Computed values

When MoPt$_7$ in I4/mmm, tetragonal is calculated with DFT (r2SCAN) (remark: metallic, and in good metals electrons carry most of the heat), the bulk-to-shear modulus ratio is 3.28, the longitudinal wave velocity is 4.39 km/s, the transverse wave speed c$_T$ is 2.05 km/s, the mean sound speed is 2.30 km/s, the Debye temperature is 276 K and the minimal lattice thermal conductivity (k$_{min}$) is 0.77 W/mK. When La$_2$RhIr$_3$ in R-3m, rhombohedral is calculated with DFT (r2SCAN) (remark: metallic, and in good metals electrons carry most of the heat), the bulk-to-shear modulus ratio is 2.87, the longitudinal wave velocity is 4.30 km/s, the transverse wave speed c$_T$ is 2.10 km/s, the mean sound speed is 2.36 km/s, the Debye temperature is 263 K and the minimal lattice thermal conductivity (k$_{min}$) is 0.66 W/mK. We ran DFT (r2SCAN) on YbCoGe$_2$ in Cmcm, orthorhombic (remark: metallic, and in good metals electrons carry most of the heat) and found that its bulk-to-shear modulus ratio is 3.00, its longitudinal wave velocity is 4.03 km/s, its transverse wave speed c$_T$ is 1.93 km/s, its mean sound speed is 2.17 km/s, its Debye temperature is 249 K and its minimal lattice thermal conductivity (k$_{min}$) is 0.65 W/mK. When Fe$_4$ZnAl$_5$ in Pmmm, orthorhombic is calculated with DFT (r2SCAN) (remark: metallic, and in good metals electrons carry most of the heat), the bulk-to-shear modulus ratio is 1.71, the longitudinal wave velocity is 6.44 km/s, the transverse wave speed c$_T$ is 3.69 km/s, the mean sound speed is 4.10 km/s, the Debye temperature is 520 K and the minimal lattice thermal conductivity (k$_{min}$) is 1.4 W/mK. We ran DFT (r2SCAN) on Hf$_2$CuBi$_3$ in P-4m2, tetragonal (remark: metallic, and in good metals electrons carry most of the heat) and found that its bulk-to-shear modulus ratio is 2.09, its longitudinal wave velocity is 3.42 km/s, its transverse wave speed c$_T$ is 1.85 km/s, its mean sound speed is 2.06 km/s, its Debye temperature is 214 K and its minimal lattice thermal conductivity (k$_{min}$) is 0.48 W/mK. When NbFeB in P-62m, hexagonal is calculated with DFT (r2SCAN) (remark: metallic, and in good metals electrons carry most of the heat), the bulk-to-shear modulus ratio is 1.41, the longitudinal wave velocity is 7.65 km/s, the transverse wave speed c$_T$ is 4.62 km/s, the mean sound speed is 5.11 km/s, the Debye temperature is 681 K and the minimal lattice thermal conductivity (k$_{min}$) is 1.9 W/mK. When NiAsO$_4$ in I4$_1$md, tetragonal is calculated with r²SCAN+U, the bulk-to-shear modulus ratio is 2.02, the longitudinal wave velocity is 7.34 km/s, the transverse wave speed c$_T$ is 4.01 km/s, the mean sound speed is 4.47 km/s, the Debye temperature is 632 K and the minimal lattice thermal conductivity (k$_{min}$) is 1.9 W/mK. We ran DFT (r2SCAN) on Pd$_7$InS$_2$ in I4/mmm, tetragonal (remark: metallic, and in good metals electrons carry most of the heat) and found that its bulk-to-shear modulus ratio is 4.28, its longitudinal wave velocity is 4.49 km/s, its transverse wave speed c$_T$ is 1.89 km/s, its mean sound speed is 2.14 km/s, its Debye temperature is 253 K and its minimal lattice thermal conductivity (k$_{min}$) is 0.73 W/mK. When Mg5Pt in P-62m is calculated with DFT (r2SCAN) (remark: metallic, and in good metals electrons carry most of the heat), the bulk-to-shear modulus ratio is 2.43, the longitudinal wave velocity is 4.61 km/s, the transverse wave speed c$_T$ is 2.38 km/s, the mean sound speed is 2.66 km/s, the Debye temperature is 298 K and the minimal lattice thermal conductivity (k$_{min}$) is 0.74 W/mK. When ZrZn$_5$ in Cmmm, orthorhombic is calculated with DFT (r2SCAN) (remark: metallic, and in good metals electrons carry most of the heat), the bulk-to-shear modulus ratio is 1.90, the longitudinal wave velocity is 4.83 km/s, the transverse wave speed c$_T$ is 2.69 km/s, the mean sound speed is 2.99 km/s, the Debye temperature is 356 K and the minimal lattice thermal conductivity (k$_{min}$) is 0.91 W/mK. We ran DFT (r2SCAN) on La$_8$PdAg$_2$ in C2/m, monoclinic (remark: metallic, and in good metals electrons carry most of the heat) and found that its bulk-to-shear modulus ratio is 2.71, its longitudinal wave velocity is 2.85 km/s, its transverse wave speed c$_T$ is 1.42 km/s, its mean sound speed is 1.59 km/s, its Debye temperature is 150 K and its minimal lattice thermal conductivity (k$_{min}$) is 0.32 W/mK. When C$_{11}$H$_{13}$CuN$_5$O$_4$ in P-1, triclinic is calculated with r²SCAN+rVV10, the bulk-to-shear modulus ratio is 2.22, the longitudinal wave velocity is 4.15 km/s, the transverse wave speed c$_T$ is 2.20 km/s, the mean sound speed is 2.46 km/s, the Debye temperature is 351 K and the minimal lattice thermal conductivity (k$_{min}$) is 1.1 W/mK.